Computed values

With r²SCAN+rVV10, we obtain for a film of InSe(0001) (R3m) on Rb2TeCl6(111) (Fm-3m) an interface separation energy of 0.214 J m-2, a d_min (film–substrate) of 3.53 angstrom and an interfacial dipole of 0.228 eV.
Calculations on a film of Sr3SiO5(101) (P4/ncc) on BaGeF6(11-20) (R-3m) with r²SCAN+rVV10 yield an interface separation energy of 0.974 J m-2, a d_min (film–substrate) of 2.40 angstrom and an interfacial dipole of -0.629 eV.
Calculations on a film of Fe3Si(111) (Fm-3m) on CdS(10-10) (P6_3mc) with r²SCAN+rVV10 yield a d_min (film–substrate) of 2.26 angstrom and an interfacial dipole of -1.00 eV.
With r²SCAN+rVV10 with HSE06 band edges, we obtain for BAs(110) (F-43m) on top of BaTiO3(100) (Amm2), fit 4 a valence band offset ΔE_v (positive if lower in BaTiO3) of 2.78 eV and a conduction band offset ΔE_c (positive if lower in BaTiO3) of 1.02 eV.
With r²SCAN+rVV10 with HSE06 band edges, we obtain for GeSe(001) (Pnma) on top of Y3TaO7(100) (C222_1) a valence band offset ΔE_v (positive if lower in Y3TaO7) of 3.49 eV and a conduction band offset ΔE_c (positive if lower in Y3TaO7) of -0.245 eV.
With r²SCAN+rVV10, we obtain for a film of YZn(100) (Pm-3m) on SrRuO3(101) (Pnma) an interface separation energy of 5.53 J m-2, a d_min (film–substrate) of 2.25 angstrom and a contact potential difference Φ(YZn) − Φ(SrRuO3) of -1.60 eV.
Calculations on SrSiO3(11-1) (C2/c) on top of K2S(110) (Fm-3m) with r²SCAN+rVV10 with HSE06 band edges yield a valence band offset ΔE_v (positive if lower in K2S) of -2.53 eV and a conduction band offset ΔE_c (positive if lower in K2S) of 0.572 eV.
With r²SCAN+rVV10, we obtain for a film of CsBr(110) (Pm-3m) on BaSnO3(100) (Pm-3m) an interface separation energy of 0.685 J m-2, a d_min (film–substrate) of 2.82 angstrom and an interfacial dipole of -1.13 eV.
Calculations on a (100)-oriented surface of rock-salt YN (space group Fm-3m, cubic) with DFT (r2SCAN) yield a specific surface energy of 1.13 J m-2.
With r²SCAN+rVV10 with HSE06 band edges, we obtain for In2Se3-tet on PtSe2 (remark: this method failed a lab check: barrier for holes) a valence band offset ΔE_v (positive if lower in In2Se3-tet) of -0.338 eV.
Calculations on SnSb2Te4(0001) (R-3m) on top of CaF2(110) (Fm-3m), fit 3 with r²SCAN+rVV10 with HSE06 band edges yield a valence band offset ΔE_v (positive if lower in CaF2) of 4.07 eV and a conduction band offset ΔE_c (positive if lower in CaF2) of -5.20 eV.
Calculations on a film of Ta2Se3(10-1) (P2_1/m) on Ba2ZnN2(101) (I4/mmm) with r²SCAN+rVV10 yield a d_min (film–substrate) of 3.21 angstrom and an interfacial dipole of 3.04 eV.
Calculations on a film of BN(0001) (P6_3/mmc) on Rb2CaH4(001) (I4/mmm) with r²SCAN+rVV10 yield an interface separation energy of 0.240 J m-2, a d_min (film–substrate) of 3.21 angstrom and an interfacial dipole of 0.0313 eV.
Calculations on a film of CsO(011) (Immm) on GeSe(100) (Pnma) with r²SCAN+rVV10 yield an interface separation energy of 0.295 J m-2, a d_min (film–substrate) of 3.65 angstrom and an interfacial dipole of -2.12 eV.
With r²SCAN+rVV10, we obtain for I4mm Pb2ZrTiO6(110) [perovskite (100)] on Pm-3m UO3(100) an interface separation energy of 1.33 J m-2, a d_min (film–substrate) of 1.91 angstrom and an interfacial dipole of -1.06 eV.
With r²SCAN+rVV10, we obtain for a film of TaO2(110) (P4_2/mnm) on K2PtS2(011) (Immm) (remark: this method failed a lab check: work of separation) an interface separation energy of 0.689 J m-2.